First-principles data

With binary-encounter-Bethe (BEB) theory on Hartree-Fock orbitals with an ωB97M-V threshold, we obtain for gaseous Rh(OH) (name: hydroxorhodium) (remark: not checked against measurements; Hartree-Fock's electronic state may differ from DFT's) a maximum total EI cross section of 8.10 Å² and an electron ionization (EI) cross-section peak energy of 82 eV. Calculations on an isolated B⁰–Ag⁰ atom pair (lowest-energy state found, with respect to the isolated atoms) with scalar-relativistic CCSD(T) (remark: not checked against measurements) yield an interaction energy at a separation of 1.5 Å of 1.250 eV, an interaction energy at a separation of 1.6 Å of -0.170 eV and an interaction energy at a separation of 1.8 Å of -1.569 eV. With transition-state theory on optB88-vdW//r2SCAN+rVV10, we obtain for MoO2Cl2 adsorbed on a full inhibitor layer of trimethoxy(propyl)silane (bound by Si(nPr)(OMe)3 → SiC5H13O2* + CH3O*; 1.3 per nm²), less one molecule per cell, on bare C54-TiSi2(001) (1.57 nm² cell, gas at 10 Pa) (remark: not checked against measurements; the slab has a lower form; with estimated vibrations) a common logarithm of the fraction of sites occupied by the intact molecule at equilibrium at 400 °C, disregarding reactions of 0.0. With rev-vdW-DF2, we obtain for gaseous Nb(NMe2)4Cl (from the crystal with space group P21/c, 4 formula units per primitive cell, hypothetical packing copied from the Ta analogue) a total dipole moment of 3.98 D, an average Nb–Cl bond length of 2.477 angstrom and an average Nb–N bond length of 2.002 angstrom. With HSE06-D3(BJ)//r2SCAN+rVV10, we obtain for the reaction HfBr2* + Cl* + HBr(g) → HfBr3* + HCl(g) at a top Hf atom (originally bonded to 4 O and 3 Cl) on chlorinated monoclinic HfO2(-111), with 9.2 Cl per nm² (1.31 nm² cell) (remark: not checked against measurements; includes the strain of a crowded layer; may include a rearrangement of the surface) a reaction energy for uptake of the ligand of -0.03 eV. Calculations on an O atom (bonded to 1 Ga and 2 Zn; 3.97 Å from the defect) at an O vacancy (charge 0; the missing O was bonded to 1 In, 1 Ga and 1 Zn; nearest metals Zn at 1.6 Å, Ga at 1.9 Å, In at 1.9 Å, Ga at 2.6 Å and Ga at 3.0 Å) in amorphous InGaZnO4 with r2SCAN (remark: not checked against measurements; a learned potential made the glass; with the core hole its sign may differ) yield an initial-state O 1s core-level binding energy shift relative to the O average in the defect-free film of -0.29 eV and an initial-state O 1s core-level binding energy shift relative to the same atom in the defect-free structure of -0.09 eV. With HSE06, we obtain for a defect pair of a boron vacancy and nitrogen-site carbon in c-BN (ground-state configuration in each charge state) (remark: not checked against measurements) an acceptor level (1-/0) above E_v of 2.09 eV, a pressure coefficient of ε(0/-1) − E_V of 1 meV/GPa and a pressure coefficient of the (0/-1) transition level relative to the conduction band, as depth below the CBM of 3 meV/GPa. Calculations on (100)-(2×1) Si₀.₅Ge₀.₅ with a single H on each dimer atom, after trading 1.6 H per nm² for I (surface area of 1.23 nm² per cell) with r2SCAN+rVV10 (remark: one random arrangement of the alloy) yield a mean Bader charge before modification of surface Ge bonded to 1 I of the added atoms of 0.19 e, a mean Bader charge of surface Ge bonded to 1 added I, after modification of 0.11 e, a mean length of the intact back bonds to Ge, Si before the modification (surface Ge bonded to 1 I of the added atoms) of 2.439 Å and a mean length of the intact back bonds to Ge, Si after the modification (surface Ge bonded to 1 I of the added atoms) of 2.443 Å. With r2SCAN+rVV10, we obtain for a Si DB with three O nearest neighbours near the interface of SiO₂/4H-SiC, polar faces (4.6 Å into the amorphous SiO2 from interface 1, the Si face, (0001), of 4H-SiC against SiO2, total charge 0, reaction: Si• + H2 → Si-H + H) (remark: one path at one site in one model; the same calculation in HSE06 missed its lab check) a barrier for the forward reaction of 0.45 eV, a backward barrier of 0.10 eV and a reaction energy of 0.35 eV. Calculations on δ-Ni₃Ta (structure optimized with r2SCAN, axes chosen so that b > c > a) with PBEsol yield a resistivity–mean free path product for transport along a, constant-λ approximation of 11.8 ×10⁻¹⁶ Ω m², a resistivity–mean free path product for transport along b, constant-λ approximation of 10.1 ×10⁻¹⁶ Ω m², a ρ₀λ product along c (constant mean free path approximation) of 23.9 ×10⁻¹⁶ Ω m² and a ρλ (constant λ, from direction-averaged σ) of 13.3 ×10⁻¹⁶ Ω m². With optB88-vdW//rev-vdW-DF2, we obtain for Ti(NH₃)I₄ adsorbed on the N/Ti termination of TiN(100) (remark: the same calculation in rev-vdW-DF2 missed its lab check) a formation energy w.r.t. Ti(s) + HI(g) + NH₃(g) + H₂(g) of -9.58 eV. Calculations on Fe(CO)₅ adsorbed on the bare (111) facet of Cu (intact molecule, surface coverage 1.14 nm^-2) with r2SCAN+rVV10 (remark: at best metastable, as a reacted form is lower in r2SCAN+rVV10) yield an adsorbate net charge from Bader analysis of -0.02 e and a ΔΦ of -0.61 eV. Calculations on aqueous Si(SiH3)(OH)F-SiH3 (before any attack on the bond shown by the dash) with ωB97M-V/SMD//B3LYP-D4 yield a Wiberg index of the scissile Si–Si bond to the leaving group of 0.94, a charge of the central Si in Knizia's intrinsic atomic orbital scheme of 1.12 e, an IAO charge on the leaving Si of 0.35 e, an orbital energy of the HOMO of -9.457 eV and a LUMO energy (may be a diffuse state) of 0.825 eV. With r2SCAN ΔSCF on r2SCAN+rVV10 geometries, we obtain for a Zr atom (in C8H25N4Zr; bonded to 4 N, and to O of the surface) of reacted Zr(NMe2)4 (turned into C8H25N4Zr (with H from the slab, on O)) on α-quartz SiO₂(0001) surface at a geminal hydroxyl coverage of 9.7 nm⁻² (areal coverage of 0.70 per square nanometer) (remark: not checked against measurements; other products may be lower; less sure for a transition metal in a compound) a core-level Zr 3d5/2 binding-energy shift (relative to Zr bonded to 4 N in gaseous Zr(NMe2)4) of 0.38 eV, an initial-state part of the Zr 3d5/2 shift (relative to Zr bonded to 4 N in gaseous Zr(NMe2)4) of 0.97 eV and a final-state (screening) part of the Zr 3d5/2 shift (relative to Zr bonded to 4 N in gaseous Zr(NMe2)4) of -0.59 eV. Calculations on the reaction P=O + H2O → P(OH)-OH of one molecule with one P=O bond in PSG with a 1:8 P:Si atomic ratio (modeled as Si₃₂P₄O₇₄) (at one 1.45 Å bond picked as typical, with the attacked P bonded to O at 1.45, O at 1.57, O at 1.57 and O at 1.58 Å, and the double bond's O to 1 P, at the transition state) with r2SCAN+rVV10 (remark: the glass is a bond-switching model) yield a Bader effective charge of the P being attacked of 3.72 e, a Bader charge on the O atom of the double bond of -1.41 e, a Bader charge on the O atom of the molecule of -1.26 e and a Bader charge q(H) of the transferred atom of 0.64 e. With PBEsol on r2SCAN geometries, we obtain for the CTB on (111) in Pd (Fm-3m) (2% biaxial compressive strain in the plane) (remark: not checked against measurements) a fault energy per unit area of 66.5 mJ/m². With a mean-field microkinetic model on r2SCAN+rVV10//rev-vdW-DF2 (worse than guessing on published processes), we obtain for the Ru₃(CO)₁₂/N₂O thermal ALD process for Ru on Ru(0001) (doses: 10 Pa for 2 s then 100 Pa for 10 s, with 5 s purges) (remark: this model missed its lab check; the model has no sink for the precursor's carbon, so any that stays limits growth; unlimited, CVD-like growth from an endless supply of gas, with solid C favoured) a net growth per cycle (GPC) of Ru at 200 °C of 89 atoms/nm², a net growth per cycle (GPC) of Ru at 300 °C of 22000 atoms/nm² and a net growth per cycle (GPC) of Ru at 400 °C of 220000 atoms/nm². With a collision-limit estimate on ωB97M-V//PBE0-D3(BJ), we obtain for the gas-phase reaction BF3(OH2) → BF3 + H2O (remark: not checked against measurements) a log10 of the upper limit to the high-pressure-limit rate constant (s⁻¹) at 200 °C of 12.9. With r2SCAN+rVV10, we obtain for rutile TiO2 with 1 Zr for Ti in 8 formula units ((001) film at 0% biaxial strain, space group C2/m, the ideal rutile cell's axes a ≤ b) (remark: this method missed its lab check; r2SCAN+rVV10 missed a lab check of how strain shifts anatase's soft mode; undoped rutile TiO2 comes out much too soft) a frequency of the a-polarised soft phonon of 54 cm^-1, a soft-mode frequency along the b axis of 54 cm^-1, a soft-mode frequency (E ∥ c) of 79 cm^-1, a soft-mode fraction of the ionic dielectric constant along a of 0.26, a Δε_soft/ε_ion along b of 0.26 and a soft-mode share of the c-axis lattice permittivity of 0.58. With r2SCAN ΔSCF on HSE06 geometries, we obtain for an O atom (bonded to 2 Al at 1.81 to 1.84 Å and 1 Hf at 2.10 Å; 0.5 Å into the amorphous HfO2 from the interface) in a stack of amorphous HfO2 on amorphous Al2O3 (remark: atoms' shifts narrowly missed their lab check; one small model of the interface) a core-level shift (CLS) of O 1s from its mean binding energy at interior sites of the amorphous HfO₂ of 0.27 eV. Calculations on tin-site hafnium in rutile SnO₂ (P4₂/mnm) (isotropic average, with 1e20 neutral defects per cm³) with HSE06 (partly with r2SCAN force constants) + T-matrix and Boltzmann transport (remark: the same calculation in r2SCAN missed its lab check) yield a lattice thermal conductivity at 300 K with a boundary scattering length of 20 nm of 11.3 W/mK, a lattice thermal conductivity at 300 K with a boundary scattering length of 100 nm of 20.2 W/mK and a lattice thermal conductivity at 300 K with a boundary scattering length of 1000 nm of 30.8 W/mK. Calculations on an isolated slab with 8 metal-atom layers built from bulk antipolar Pbca ZrO₂ in the (201) orientation (top and bottom surfaces each with 3 H₂O added per 75 Å², Miller indices of the 10.1 × 5.3 × 5.1 Å cell) with r2SCAN+rVV10 (remark: not checked against measurements) yield a (d_1,2 − d_bulk)/d_bulk for cation planes numbered from the surface (mean over both sides of the slab) of -11.2 %, a (d_2,3 − d_bulk)/d_bulk for cation planes numbered from the surface (mean over both sides of the slab) of 5.2 %, a (d_3,4 − d_bulk)/d_bulk for cation planes numbered from the surface (mean over both sides of the slab) of -1.2 % and a (d_4,5 − d_bulk)/d_bulk for cation planes numbered from the surface (mean over both sides of the slab) of 1.0 %. Calculations on CF₂ adsorbed on the Ir(111)(2×2)-O surface with O in fcc hollows at 1/4 ML (intact molecule, surface coverage 0.98 nm^-2) with rev-vdW-DF2 (remark: not checked against measurements; at best metastable, as a reacted form is lower in r2SCAN+rVV10) yield a binding energy to the surface (negative if bound) of -2.72 eV. With r2SCAN-D4//ωB97X-D3(BJ), we obtain for the reactant-side complex along the gas-phase reaction path from MoOF₄ + Si(OH)(OSiH₃)₃ to MoO(OSi(OSiH₃)₃)F₃ + HF (singlet; second reactant: a molecular model of a lone silanol; surface modeled: silica) (remark: not checked against measurements) an enthalpy relative to the separated reactants at 298 K of -72.6 kJ mol⁻¹.